monoclinic Cu2InSSe2 (Cc), (010) slab, 17.6 Å thick layer; GGA-PBEsol; WF: 5.5 eV
CdZn3Se3Te (P3m1), (11-20) surface, 6.2 Å film; HSE06; EA: 3.4 eV